Simulation summary

Within r²SCAN, Eu$_{3}$Pd$_{4}$As$_{4}$ (Pmmm) is found to have an electrons per atom (filled shells, Eu 5d) of 1.6, an electrons per atom (filled shells, Eu 4f) of 6.8, a band centre from the Fermi level (filled shells, Eu 4f) of -0.27 eV, an electrons per atom (filled shells, Pd 4d) of 9.2, a band centre from the Fermi level (filled shells, Pd 4d) of -3.18 eV and an electrons per atom (filled shells, As 4s) of 1.5.
ZrTaNi (Fmmm) was studied in r²SCAN, where its electrons per atom (filled shells, Zr 4d) equals 3.2, its band centre from the Fermi level (filled shells, Zr 4d) equals -1.95 eV, its electrons per atom (filled shells, Ta 5d) equals 4.0, its band centre from the Fermi level (filled shells, Ta 5d) equals -1.88 eV, its electrons per atom (filled shells, Ni 3d) equals 8.7 and its band centre from the Fermi level (filled shells, Ni 3d) equals -2.64 eV.
Within r²SCAN, ThAu$_{2}$Ge$_{2}$ (I4/mmm) is found to have an electrons per atom (filled shells, Th 6d) of 2.7, a band centre from the Fermi level (filled shells, Th 6d) of -3.33 eV, an electrons per atom (filled shells, Th 5f) of 0.6, a band centre from the Fermi level (filled shells, Th 5f) of -1.84 eV, an electrons per atom (filled shells, Au 5d) of 9.6 and a band centre from the Fermi level (filled shells, Au 5d) of -5.71 eV.
Sc6C2ON2 (C2/m) was studied in r²SCAN, where its electrons per atom (filled shells, N 2p) equals 4.3 and its band centre from the Fermi level (filled shells, N 2p) equals -3.43 eV.
Within r²SCAN, Gd$_{4}$Ru$_{6}$O$_{19}$ (I23) is found to have an electrons per atom (filled shells, Gd 5d) of 1.1, a band centre from the Fermi level (filled shells, Gd 5d) of -4.14 eV, an electrons per atom (filled shells, Gd 4f) of 7.1, a band centre from the Fermi level (filled shells, Gd 4f) of -4.30 eV, an electrons per atom (filled shells, Ru 4d) of 5.8 and a band centre from the Fermi level (filled shells, Ru 4d) of -4.49 eV.
Within r²SCAN, Ag$_{7}$Au$_{5}$ (C2/m) is found to have an electrons per atom (filled shells, Ag 4d) of 9.9, a band centre from the Fermi level (filled shells, Ag 4d) of -4.66 eV, an electrons per atom (filled shells, Au 5d) of 9.8 and a band centre from the Fermi level (filled shells, Au 5d) of -4.29 eV.
Within r2SCAN+U, Mn$_{2}$O$_{3}$F (C2) is found to have an electrons per atom (filled shells, Mn 3d) of 4.8, a band centre from the Fermi level (filled shells, Mn 3d) of -4.69 eV, an electrons per atom (filled shells, O 2p) of 5.0, a band centre from the Fermi level (filled shells, O 2p) of -3.95 eV, an electrons per atom (filled shells, F 2p) of 5.6 and a band centre from the Fermi level (filled shells, F 2p) of -5.89 eV.
Within r²SCAN, Gd$_{2}$SnS$_{5}$ (Pbam) is found to have an electrons per atom (filled shells, Gd 5d) of 1.8, an electrons per atom (filled shells, Gd 4f) of 7.1, a band centre from the valence band top (filled shells, Gd 4f) of -4.85 eV, an electrons per atom (filled shells, Sn 5s) of 1.2, a band centre from the valence band top (filled shells, Sn 5s) of -8.18 eV and an electrons per atom (filled shells, Sn 5p) of 1.9.
Within r²SCAN, LaIn$_{6}$Bi (Cmmm) is found to have an electrons per atom (filled shells, In 5p) of 1.7, a band centre from the Fermi level (filled shells, In 5p) of -3.02 eV, an electrons per atom (filled shells, Bi 6s) of 1.7, a band centre from the Fermi level (filled shells, Bi 6s) of -10.83 eV, an electrons per atom (filled shells, Bi 6p) of 3.1 and a band centre from the Fermi level (filled shells, Bi 6p) of -2.96 eV.
Within r²SCAN, Sc$_{3}$RhAg (Cmcm) is found to have an electrons per atom (filled shells, Sc 3d) of 1.8, a band centre from the Fermi level (filled shells, Sc 3d) of -1.66 eV, an electrons per atom (filled shells, Rh 4d) of 8.5, a band centre from the Fermi level (filled shells, Rh 4d) of -2.60 eV, an electrons per atom (filled shells, Ag 4d) of 9.7 and a band centre from the Fermi level (filled shells, Ag 4d) of -5.71 eV.
Within r²SCAN, Mg$_{3}$Pt$_{4}$Ge$_{4}$ (Immm) is found to have an electrons per atom (filled shells, Pt 5d) of 9.1, a band centre from the Fermi level (filled shells, Pt 5d) of -3.85 eV, an electrons per atom (filled shells, Ge 4s) of 1.5, a band centre from the Fermi level (filled shells, Ge 4s) of -9.01 eV, an electrons per atom (filled shells, Ge 4p) of 3.0 and a band centre from the Fermi level (filled shells, Ge 4p) of -4.09 eV.
Na$_{3}$GaS$_{3}$ (P2$_{1}$/c) was studied in r²SCAN, where its electrons per atom (filled shells, Ga 4s) equals 0.9, its band centre from the valence band top (filled shells, Ga 4s) equals -7.06 eV, its electrons per atom (filled shells, Ga 4p) equals 1.8, its electrons per atom (filled shells, S 3p) equals 5.0 and its band centre from the valence band top (filled shells, S 3p) equals -1.22 eV.